Calculated properties

With r2SCAN+U, we obtain for CaFeV(P2O7)2 (space group P1, #1) (remark: Some of its fitted couplings may be false, so none of these values can be relied on) an average spin moment m_s per Fe site including the moments it induces of 5 μB and an average spin moment m_s per V site including the moments it induces of 2 μB.

With r2SCAN+U+rVV10, we obtain for AgMn5Cl12 (space group C2/m, #12) an effective mass of electrons of 13.00 m₀.

With r2SCAN+U+rVV10 shifted to the HSE06 gap, we obtain for CaPbMnBr6 (space group P-31c, #163) an ordinary-ray index of refraction at a wavelength of 589 nm of 2.08 and a real part of the refractive index for E ∥ c at 589 nm of 2.06.

Calculations on Cs2CuU3O12 (space group R-3m, #166) with HSE06 yield a calculated energy gap for one spin direction of 3.71 eV.

Calculations on LuBiCl6 (space group C2) with r2SCAN shifted to the HSE06 gap + SOC yield a refractive index n for 589 nm light polarised normal to (001) of 1.97, an index of refraction for a-polarized light (589 nm) of 2.05 and an index of refraction for b-polarized light (589 nm) of 2.05.

Calculations on Fr2Tl3Pb (space group C2/c) with r2SCAN yield a nearest-neighbour Tl–Pb distance of 3.20 Å, a first-neighbor distance r(Tl–Tl) of 3.24 Å and a nearest-neighbour Fr–Tl distance of 4.00 Å.

With r2SCAN, we obtain for AgNbSe2 (space group P6_3/mmc, #194) an optical dielectric constant (real part, 633 nm) of 5.4 and an imaginary part of the dielectric function at 633 nm of 8.0.

Calculations on K2NaPdF6 (space group I4/mmm) with r2SCAN shifted to the HSE06 gap yield a long-wavelength index of refraction of 1.53, a clamped-ion dielectric permittivity ε(∞) of 2.35, a refractive index at 589 nm of 1.56, an optical anisotropy Δn in the long-wavelength limit of 0.026, a refractive-index anisotropy at 589 nm of 0.021 and an Abbe value of 28.

With r2SCAN, we obtain for V3W4Cr (space group P4/mmm, #123) a g(E_F) of 0.51 per eV per atom.

With HSE06, we obtain for Cs3Ag3Sb2 (space group R-3m) a calculated VBM–CBM gap of 1.78 eV.

Calculations on Sc2Pd9Pt (space group P4/mmm) with r2SCAN yield a CIELAB lightness L* of 78, a CIE a* of -3, a CIELAB b* of -5 and a C* (CIELAB color) of 6.

With r2SCAN, we obtain for SrLa2TiN4 (space group Cmcm) a ratio of bulk to shear moduli (K/G) of 2.46, a longitudinal sound velocity of 5.33 km s⁻¹, a transverse speed of sound of 2.74 km s⁻¹, an average acoustic velocity of 3.07 km s⁻¹, a Debye characteristic temperature of 350 K and a κ_ph,min of 0.89 W/(m K).

With r2SCAN shifted to the HSE06 gap, we obtain for Na2GeOsO6 (space group P1, #1) a calculated optical absorption onset relative to E_g of 0.05 eV, a photon energy hν at the 10 per micron onset of direct absorption of 2.45 eV, an α at 589 nm (direct transitions only) of 7.8 per μm and an ideal solar conversion efficiency of a 0.5 micron thick PV cell without phonon-assisted absorption of 25.1 %.

Calculations on Cr5O9 (space group P-1, #2) with r2SCAN+U yield a mean atomic volume of 9.7 Å³ per atom.

Calculations on BaIrSn (space group C2/m, #12) with r2SCAN yield a bulk elastic modulus of 40 GPa.

Calculations on FeAl2SnO6 (space group P1) with r2SCAN+U yield a formation energy relative to the convex hull of 80 meV/atom, a crystal density of 5.45 g/cc and a formation energy with SOC of -2.510 eV per atom.

Calculations on TlInNpBr6 (space group P4_2nm, #102) with r2SCAN+U yield a Np 6d orbital occupancy per atom of 2.2, a Np 5f orbital occupancy per atom of 3.8, an occupied Np 5f band center relative to the valence band maximum of -1.89 eV, a Br 4p orbital occupancy per atom of 5.3 and an occupied Br 4p band center relative to the valence band maximum of -2.23 eV.

With r2SCAN+U+rVV10, we obtain for TlMnH2Cl8 (space group C2/m, #12) a formation energy relative to the convex hull of 36 meV/atom, a crystal density of 3.29 g/cc and a formation energy with SOC of -0.852 eV per atom.

Calculations on Y4AgIn3 (space group P4/mmm, #123) with r2SCAN yield an In 5p orbital occupancy per atom of 2.3 and an occupied In 5p band center relative to the Fermi level of -2.10 eV.

With r2SCAN, we obtain for Zr2Ni2P3 (space group C2/m, #12) a ρλ figure of merit along the worst transport axis of 29.5 ×10⁻¹⁶ Ω m².

Calculations on HfZr2TaN4 (space group P2/m, #10) with r2SCAN yield a G-modulus of 160 GPa, a Young's modulus of 405 GPa, a Poisson's ratio (μ) of 0.27, a crystal density of 10.8 g/cc, a modulus of hydrostatic compression of 287 GPa and a universal anisotropy of 0.70.

Calculations on Ag4GeTe3 (space group Cc) with r2SCAN+rVV10 yield a C11 of 55.8 GPa, a C12 of 34.6 GPa, a C13 of 34.4 GPa, a C22 of 50.8 GPa, a C23 of 31.2 GPa and a C33 of 54.1 GPa.

Calculations on La2Ni3SnGe4 (space group P-4m2) with r2SCAN yield a ⟨ε_2^inter⟩ (800–2500 nm) of 31.

Calculations on TiPd3 (space group P6_3/mmc, #194) with r2SCAN yield a reflectance dip wavelength of 530 nm and a R_min at the reflectivity dip of 61 %.

With r2SCAN, we obtain for YZrPd2 (space group Amm2) an imaginary part of the interband dielectric function at 3 eV of 11 and an imaginary part of the interband dielectric function at 5 eV of 9.2.

With r2SCAN+rVV10, we obtain for BaCa3Ni2 (space group C2/m, #12) a ρλ figure of merit along the worst transport axis of 39.5 ×10⁻¹⁶ Ω m² and a spin polarization of the current of 2 %.

With r2SCAN, we obtain for BaNiHfS3 (space group Cmcm) a C44 of 32.1 GPa, a C55 of 35.6 GPa and a C66 of 47.7 GPa.

Calculations on ZnSbAsO6 (space group P-31c, #163) with r2SCAN yield an electron effective mass in the ab plane of 0.26 m₀ and a c-axis electron effective mass of 0.31 m₀.

Calculations on K3Cu2InF9 (space group C2/m, #12) with HSE06 yield a largest absolute integrated magnetization in any Cu atomic sphere of 0.44 μB.

With r2SCAN, we obtain for V2IrSi2 (space group P4/mbm) a d(log moment)/d(log volume) of 2.73 and a modulus of hydrostatic compression of 177 GPa.

Calculations on Na2SrNpF8 (space group I-4m2, #119) with r2SCAN yield an electron effective mass in the ab plane of 44 m₀.

Calculations on BaPdIn2 (space group Cmcm) with r2SCAN yield a ΔH_f of -0.69 eV per atom.